Q: What does transition-state theory on optB88-vdW//r2SCAN+rVV10 (no better than guessing on published processes) give for the initial uptake of MoO2Cl2 after the inhibitor butanal (100 Pa; a full layer wherever it stays) on bare Mo(110) versus AlN(0001), with NH$_2$ on three in four of the top Al atoms and NH$_3$ on the rest (precursor at 10 Pa) (remark: r2SCAN+rVV10 missed its lab check on sticking probabilities; first steps on ideal surfaces, not a film's selectivity; the limits are for a further step that takes 1 s or no time; this approach missed its lab check on selectivity; uptake on AlN is rough; uptake on Mo(110) is rough)?
A: The lower limit of log10 of the uptake-rate ratio Mo(110)/AlN at 250 °C is -8.5, the lower limit of log10 of the uptake-rate ratio Mo(110)/AlN at 400 °C is -6.6, the lower limit of log10 of the uptake-rate ratio Mo(110)/AlN at 550 °C is -7.2, the log10(uptake rate on Mo(110) / uptake rate on AlN) at 250 °C, upper limit is -5.6, the log10(uptake rate on Mo(110) / uptake rate on AlN) at 400 °C, upper limit is -4.3 and the log10(uptake rate on Mo(110) / uptake rate on AlN) at 550 °C, upper limit is -3.2.